Calculated properties

[rev-vdW-DF2] H adatom on the Si-terminated Mo₃Si(110) surface, hydrogen overlayer of 10.3 atoms/nm² (7 per cell), most loosely bound atom at its most stable binding site, others left adsorbed: height of the hydrogen atom over the uppermost atoms of the pristine surface = 0.97 Å, distance from the hydrogen atom to its nearest silicon neighbor = 1.68 Å, distance from the hydrogen atom to its nearest molybdenum neighbor = 1.89 Å, r(H···H) to the closest other H in the layer = 2.22 Å, Bader effective charge of H = -0.48 e